the oxidation of the Ge–Si bond in the SiGe cluster model GeH2F-SiH3 by HO2⁻ in water (reactants plus 3 explicit H2O, etchant conc. 1 M, multistep oxidative route) was studied in ωB97M-V/SMD//B3LYP-D4 (remark: this method missed its lab check), where its electronic energy of INT1 (adduct) relative to the isolated reactants equals -40.1 kJ mol⁻¹, its electronic energy of the second intermediate relative to the separated reactants (with the bond whole) equals -67.7 kJ/mol, its electronic energy of the third intermediate relative to the separated reactants (with the bond broken and nothing in its place) equals -68.1 kJ/mol, its electronic energy of the fourth transition state relative to the separated reactants (Ge-O forms and O-O breaks) equals -35.3 kJ/mol and its electronic energy of the exit-channel complex relative to the separated-reactant asymptote equals -540.3 kJ mol⁻¹.